First-principles data

C16H12I2 (R-3m) by r²SCAN + SOC -> SOC-induced valence-band spin splitting 0.00 meV, valence-band spin-splitting coefficient α 0.00 eV Å, conduction band spin-splitting energy 0.00 meV, conduction band spin splitting parameter αc 0.00 eV Å
KV2SbO8 (C2/m) by r²SCAN + SOC -> SOC-induced valence-band spin splitting 0.00 meV, valence-band spin-splitting coefficient α 0.00 eV Å, conduction band spin-splitting energy 0.00 meV, conduction band spin splitting parameter αc 0.00 eV Å
MgCd5As2Cl6 (P-3m1) by r²SCAN + SOC -> SOC-induced valence-band spin splitting 0.00 meV, valence-band spin-splitting coefficient α 0.00 eV Å, conduction band spin-splitting energy 0.00 meV, conduction band spin splitting parameter αc 0.00 eV Å
Pd(NO3)2 (P21/c) by r²SCAN + SOC -> SOC-induced valence-band spin splitting 0.00 meV, valence-band spin-splitting coefficient α 0.00 eV Å, conduction band spin-splitting energy 0.00 meV, conduction band spin splitting parameter αc 0.00 eV Å